With HSE06@PBE, we obtain for InCl [Cmcm, No. 63] ([010] axis strained by +2.4%, remaining dimensions unchanged) a computed E_g of 1.36 eV.

With GGA-PBE, we obtain for CoAl₂ [P3̄m1, No. 164] a computed E_g of 0.00 eV.

Calculations on TiNbGe₂Si₂ [F222, No. 22] with PW91 yield a computed E_g of 0.00 eV.

Calculations on Cs₂CuNbSe₄ [Fddd, No. 70] with GGA-PBEsol yield a computed E_g of 1.65 eV.

With GGA-PBEsol, we obtain for TiCoGa₅ [P4/mmm, No. 123] (uniaxial strain ε = -2% along [001]) a computed E_g of 0.00 eV.

With GGA-PBE, we obtain for CoAu2In3 [P3m1] a computed E_g of 0.00 eV.

With HSEsol, we obtain for a two-dimensional (2D) nanosheet of TiS₂ a computed E_g of 0.69 eV.

Calculations on Fe₃PtNi [P4mm, No. 99] with GGA-PBE yield a computed E_g of 0.00 eV.